Q: What does vdW-DF-C09 give for Y2Sc3InN6 (space group C2/m)?
A: The electron effective mass is 0.32 m0.

Task: estimate the r²SCAN+rVV10 result for a freestanding sheet of 2H-WSSe (2-layer-thick film).
Answer: electron effective mass 0.60 m0